Simulation summary

Task: estimate the RPBE on rescaled r2SCAN geometries result for an isolated 0.83 nm thick (10-10) slab of IrAl3 (space group P63/mmc) (7 atomic layers thick, Al-terminated top and bottom, current in the [0001] direction at 300 K) (remark: not checked against measurements).
Answer: ballistic conductance per width (Fermi level shifted by -0.2 eV) 2.83 G₀/nm, ballistic conductance per width (Fermi level shifted by -0.1 eV) 2.27 G₀/nm, ballistic conductance per width (Fermi level shifted by +0.1 eV) 1.39 G₀/nm and ballistic conductance per width (Fermi level shifted by +0.2 eV) 2.48 G₀/nm

Q: What does DFT (r2SCAN) give for a free-standing 1.14 nm thick (110) film of WSi2 (space group I4/mmm) (5 atomic layers, with 5.6 Cl atoms/nm² adsorbed in an ordered layer on the top face, 300 K, current along [1-10]) (remark: not checked against measurements)?
A: The ballistic conductance per width (Fermi level shifted by -0.2 eV) is 4.98 G₀/nm, the ballistic conductance per width (Fermi level shifted by -0.1 eV) is 5.47 G₀/nm, the ballistic conductance per width (Fermi level shifted by +0.1 eV) is 5.32 G₀/nm and the ballistic conductance per width (Fermi level shifted by +0.2 eV) is 5.48 G₀/nm.